Simulation summary

| formula | symmetry | functional | computed band gap [eV] | measured |
|---|---|---|---|---|
| K2BC3F | No. 25 | HSE06 | 1.1 | - |
| SnNaBr3 | No. 161 | DD-r2SCANH with spin-orbit coupling | 3.7 | - |
| SnS2 | No. 166 | HSE06 with spin-orbit coupling | 2.3 | SnS2 (P-3m1): band gap 2.31 eV |
| BiAlCdTe | No. 160 | HSE06 | 0.7 | - |
| La2Si2P5H | P21 | HSE06 | 1.1 | - |
| In2RhRu | No. 225 | r2SCAN+rVV10 | 0.0 | - |
| ordered Bi2Se1.5S1.5 | No. 26 | HSE06 | 1.7 | - |
| InGeSe | No. 164 | HSE06+D3 | 0.0 | - |
| Cu3Pd3Ba4 | No. 160 | r2SCAN+rVV10 | 0.0 | - |
| BaNaBr3 | No. 62 | r²SCAN | 5.2 | - |
| WGe2 | No. 139 | r²SCAN | 0.0 | - |
| Zn2Mg2SrBaP4 | No. 11 | HSE06 | 1.5 | - |
| CaAs2O6 | P63/mcm | DD-r2SCANH with spin-orbit coupling | 7.3 | - |
| MoSi2N4 | No. 160 | DD-RSH-CAM with spin-orbit coupling | 2.6 | MoSi2N4 (P-6m2): band gap 1.94 eV (film, 2D layer grown by CVD) |
| Sc3Zn6TlK2O12 | No. 12 | HSE06 | 3.8 | - |
| VGaO4 | No. 12 | r2SCANh | 3.5 | - |